Computed values

With r2SCAN + T-matrix and Boltzmann transport, we obtain for O on N's site in β-Si3N4 (P63/m) (2c (on the threefold axis) N site, charge +1, no free-carrier scattering, 1e20 defects/cm³, averaged over directions) (remark: this method missed its lab check on dopants that give free carriers; this method makes the pure crystal's conductivity far too high) a phonon thermal conductivity at 300 K with the defect's mass mismatch but unchanged force constants of 203 W m-1 K-1.

With r2SCAN+rVV10, we obtain for the reaction HfCl4 → HfCl3* + Cl* at a full inhibitor layer of 3-hexyne (bound by hexyne → C6H9* + ½ H2; 3.2 per nm²) on bare (0001) face of ruthenium (1.57 nm² supercell) (remark: an unconfirmed saddle) a net Bader charge of the reacting Ru atom at the TS of 0.21 e, a net Bader charge of the reacting Hf atom at the TS of 2.36 e and a net Bader charge of the reacting Cl atom at the TS of -0.61 e.